## Ga5AlAs4Sb2 (Pmm2)
PBEsol results
ΔHf: -0.2 eV atom⁻¹

## Ni₂Mo (P6/mmm, hexagonal)
HISS results
Debye temperature (elastic): 457.1 K

## ZrLuYP₃ (Cmcm, orthorhombic)
PBEsol results
remark: doubtful: it relaxed to a cell whose proportions differ from the given one's by over 8%
mean atomic volume: 20 Å³/atom

## MgZn3S2Se2 (Pm)
HSE06 results
mean atomic volume: 22 Å³/atom

## ScAlTa2O8 (Imm2)
HSE06 results
vt (polycrystal): 4.040 km s⁻¹
Debye temperature (elastic): 601.8 K

## AuLaSe₂ (Pnnm, orthorhombic), (010) in-plane biaxial strain of -1.5%
r²SCAN results
remark: without LO-TO splitting
highest-frequency Γ mode without LO–TO splitting: 228 cm⁻¹

## BiLaCs₂S₄ (P2/m, monoclinic)
PBEsol+D3(BJ) results
ΔHf: -1.5 eV atom⁻¹

## Pt5Pd (Cmmm)
PBEsol results
minimum optical phonon frequency ω_min at the Γ point (imaginary modes negative): 106.2 cm⁻¹

## AlHfY (P4/nmm, tetragonal)
HSE06 results
mean atomic volume: 25 Å³/atom

## Al₂Co₃V (P4/mmm, tetragonal), in the unit cell of VCo₃Ga₂
LDA results
DOS within ~0.2 eV of EF: 0.654 states/eV per atom

## MgGeP2O8 (C2/m), -2% uniaxial strain along [001]
r2SCAN-L results
strain energy per atom: 2.033 meV per atom
uniaxial stress σ (positive in tension): -2.557 GPa

## InPd₇ (I4/mmm, tetragonal), under uniaxial strain of +2% in the [100] direction
GFN1-xTB (tight binding) results
remark: without LO-TO splitting
highest-frequency Γ mode without LO–TO splitting: 186 cm⁻¹